DFT results

## La₈Ag₂Sn (C2/m), 119Sn nuclear gamma resonance (NGR) spectrum
DFT (r2SCAN) results
δIS (Sn, rel. to CaSnO₃ or SnO₂): 1.86 mm/s
Mössbauer quadrupole splitting of tin: 0.57 mm/s
Sn-site Vzz: -6.91 ×10²¹ V/m²
EFG asymmetry (Sn): 0.08